{"compound": "4H-silicon carbide", "system": "Ru incorporated on the Si sublattice, 4H polytype, charge +1, spin 1/2, on the hexagonal site of Si, about C1 symmetry, nucleus: Si with 4 C at 1.87 to 1.91 Å, 3.11 Å from the atom with the most spin", "method": "DD-PBE0 on HSE06 geometries", "remark": "sensitive to the k-mesh; rough, as it's sensitive to the k-mesh; the isotropic part lacks core polarization", "isotropic ²⁹Si hyperfine coupling a [MHz]": -18.3, "axial ²⁹Si hyperfine coupling b (A∥ = a + 2b) [MHz]": -2.58}
{"compound": "beta-silicon nitride", "space_group": "P6₃/m, no. 176", "system": "Pb incorporated on the Si sublattice, charge -1, spin 1/2, about Cs symmetry, nucleus: Si with 4 N at 1.65 to 1.76 Å, 3.04 Å from the atom with the most spin, mean of 2 alike", "method": "DD-PBE0 on HSE06 geometries", "remark": "this charge is never the stable one; the isotropic part lacks core polarization", "isotropic ²⁹Si hyperfine coupling a [MHz]": 8.44, "axial ²⁹Si hyperfine coupling b (A∥ = a + 2b) [MHz]": -0.73}
{"compound": "silicon", "system": "Ga–Pt complex (Ga_Si–Pt_Si), charge 0, spin 1/2, about Cs symmetry, nucleus: Si with 4 Si at 2.35 to 2.36 Å, 3.95 Å from the atom with the most spin, mean of 2 alike", "method": "r²SCAN on HSE06 geometries", "remark": "the isotropic part lacks core polarization", "isotropic ²⁹Si hyperfine coupling a [MHz]": -27.5, "axial ²⁹Si hyperfine coupling b (A∥ = a + 2b) [MHz]": -4.66}